Crystal & System & Method & Remark & Et − Ev (+2/+1), Al0.25Ga0.75N [eV] & Et − Ev (+1/0), Al0.25Ga0.75N [eV] \\
\hline
O vacancy near the interface of SiO2 on the polar faces of Al0.25Ga0.75N & interface 2, Al0.25Ga0.75N (000-1) (N face)/amorphous SiO2, d = 4.1 Å into the SiO2, site bonded to 2 Si atoms & TASK & one site in one model; a metastable level in HSE06; the same calculation in HSE06 missed its lab check & 1.04 & 0.73 \\